Calculated properties

Compound; Case; Theory; Remark; C44 [GPa]; C55 [GPa]; C66 [GPa]
polar orthorhombic HfO2 (space group 29) with cation-site Lu at 6.25% and compensating O vacancies on 1.56% of the O sublattice; one Hf30Lu2O63 quasi-random supercell as a single-domain (001) film, equibiaxial strain of +2%, Voigt axes set with 1 on the long axis and 3 on the polarization vector counted from the fluorite structure; DFT (PBEsol); not checked against measurements; 80; 65; 99
HfO2:(Ca,Nb) in the polar Pca2₁ phase, on 6.25% and 12.5% of cation sites respectively; unstressed, one Hf26Nb4Ca2O64 special quasi-random structure, single-domain, long axis labelled 1, positive 3 along the polarization relative to the fluorite parent phase; r2SCAN meta-GGA; "not checked against measurements; linear only in small strains"; 81; 74; 119
Hf0.5Zr0.5O2:(Mg,Ta) in the polar Pca2₁ phase, on 6.25% and 12.5% of cation sites respectively; unstressed, one Hf13Zr13Ta4Mg2O64 special quasi-random structure, single-domain, long axis labelled 1, positive 3 along the polarization relative to the fluorite parent phase; r²SCAN+rVV10; not checked against measurements; 88; 86; 125
polar orthorhombic (Pca21) ZrO2 with Ca on 6.25% of the cation sites and compensating vacancies on 3.12% of the O sites; (001) film at +2% biaxial strain, one quasi-random Zr30Ca2O62 cell, single domain, axis 1 the long one and 3 along the polarization as counted from fluorite; DFT (PBEsol); "not checked against measurements; the polar phase is strongly distorted"; 60; 48; 64
polar orthorhombic (Pca21) HfO2 with La on 3.12% of the cation sites and H on 1.56% of the anion sites; unstressed, one Hf31LaO63H special quasi-random structure, single-domain, long axis labelled 1, positive 3 along the polarization relative to the fluorite parent phase; DFT-LDA; not checked against measurements; 95; 97; 136
ZrO2:(Si,Ce) in the polar Pca2₁ phase, on 3.12% and 3.12% of cation sites respectively; unstressed, one Zr30SiCeO64 special quasi-random structure, single-domain, long axis labelled 1, positive 3 along the polarization relative to the fluorite parent phase; DFT (PBEsol); not checked against measurements; 73; 69; 103
polar o-HfO2 with 6.25% of the cations replaced by Y, placed by filling adjacent cation planes normal to its b axis in turn, and 1.56% of the O sites vacant for compensation; zero stress, Hf30Y2O63 supercell, single domain, axis 1 ∥ long axis, axis 3 ∥ P (fluorite reference); DFT (PBEsol); not checked against measurements; 86; 80; 119
Hf0.5Zr0.5O2:(Al,P) in the polar Pca2₁ phase, on 3.12% and 3.12% of cation sites respectively; unstressed, one Hf15Zr15AlPO64 special quasi-random structure, single-domain, long axis labelled 1, positive 3 along the polarization relative to the fluorite parent phase; r2SCAN meta-GGA; not checked against measurements; 74; 53; 92
HfO2:(Si,Ti) in the polar Pca2₁ phase, on 6.25% and 6.25% of cation sites respectively; unstressed, one Hf28Si2Ti2O64 special quasi-random structure, single-domain, long axis labelled 1, positive 3 along the polarization relative to the fluorite parent phase; r2SCAN meta-GGA; "not checked against measurements; the polar phase is strongly distorted"; 79; 25; 77
ferroelectric orthorhombic Hf0.5Zr0.5O2 (space group Pca21) with 1.56% of the anion sites occupied by Se; unstressed, one Hf16Zr16O63Se special quasi-random structure, single-domain, long axis labelled 1, positive 3 along the polarization relative to the fluorite parent phase; DFT-LDA; not checked against measurements; 86; 94; 124
polar orthorhombic (Pca21) ZrO2 with Al on 3.12% of the cation sites and Cl on 1.56% of the anion sites; stress-free, one quasi-random Zr31AlO63Cl cell, single domain, axis 1 the long one and 3 along the polarization as counted from fluorite; r²SCAN+rVV10; not checked against measurements; 85; 78; 115
polar orthorhombic (Pca21) Hf0.5Zr0.5O2 with Ca on 3.12% of the cation sites, compensating vacancies on 1.56% of the O sites and uncompensated vacancies on 1.56% of the O sites; stress-free, one quasi-random Zr16Hf15CaO62 cell, single domain, axis 1 the long one and 3 along the polarization as counted from fluorite; DFT-LDA; not checked against measurements; 83; 86; 121
ZrO2:(Mg,W) in the polar Pca2₁ phase, on 6.25% and 6.25% of cation sites respectively; unstressed, one Zr28Mg2W2O64 special quasi-random structure, single-domain, long axis labelled 1, positive 3 along the polarization relative to the fluorite parent phase; DFT (PBEsol); not checked against measurements; 76; 74; 107
Hf0.5Zr0.5O2:(Ge,Ce) in the polar Pca2₁ phase, on 6.25% and 6.25% of cation sites respectively; unstressed, one Hf14Zr14Ge2Ce2O64 special quasi-random structure, single-domain, long axis labelled 1, positive 3 along the polarization relative to the fluorite parent phase; HSE06 hybrid DFT; not checked against measurements; 74; 40; 88
polar orthorhombic (Pca21) ZrO2 with Sc on 6.25% of the cation sites and Cl on 3.12% of the anion sites; unstressed, one Zr30Sc2O62Cl2 special quasi-random structure, single-domain, long axis labelled 1, positive 3 along the polarization relative to the fluorite parent phase; DFT-LDA; not checked against measurements; 81; 88; 122
polar orthorhombic HfO2 (space group 29) with cation-site Y at 12.5% and compensating O vacancies on 3.12% of the O sublattice; one Hf28Y4O62 quasi-random supercell as a single-domain (001) film, equibiaxial strain of -2%, Voigt axes set with 1 on the long axis and 3 on the polarization vector counted from the fluorite structure; DFT-LDA; not checked against measurements; 75; 77; 112
polar orthorhombic (Pca21) Hf0.25Zr0.75O2 with Si on 3.12% of the cation sites; stress-free, one quasi-random Zr24Hf7SiO64 cell, single domain, axis 1 the long one and 3 along the polarization as counted from fluorite; r²SCAN+rVV10; not checked against measurements; 74; 76; 106
polar orthorhombic (Pca21) Hf0.5Zr0.5O2 with Y on 9.38% of the cation sites and V on 9.38% of the cation sites; stress-free, one quasi-random Hf13Zr13Y3V3O64 cell, single domain, axis 1 the long one and 3 along the polarization as counted from fluorite; DFT (PBEsol); "not checked against measurements; the polar phase is strongly distorted"; 50; 16; 61
HfO2 in the polar orthorhombic (Pca2₁) phase with anion-site C (3.12%) and compensating vacancies on 3.12% of the O sites; zero stress, Hf32C2O60 supercell, single domain, axis 1 ∥ long axis, axis 3 ∥ P (fluorite reference); r2SCAN meta-GGA; not checked against measurements; 88; 85; 123
polar orthorhombic (Pca21) ZrO2 with Al on 6.25% of the cation sites and Cl on 3.12% of the anion sites; unstressed, one Zr30Al2O62Cl2 special quasi-random structure, single-domain, long axis labelled 1, positive 3 along the polarization relative to the fluorite parent phase; DFT-LDA; not checked against measurements; 82; 71; 109
o-ZrO2 (Pca2_1) anion-codoped with N (3.12% of the anion sites) and Cl (3.12% of the anion sites); zero stress, Zr32O60N2Cl2 supercell, single domain, axis 1 ∥ long axis, axis 3 ∥ P (fluorite reference); DFT (PBEsol); not checked against measurements; 76; 80; 112
ZrO2:(Ba,Nb) in the polar Pca2₁ phase, on 6.25% and 12.5% of cation sites respectively; unstressed, one Zr26Nb4Ba2O64 special quasi-random structure, single-domain, long axis labelled 1, positive 3 along the polarization relative to the fluorite parent phase; r2SCAN meta-GGA; not checked against measurements; 78; 64; 94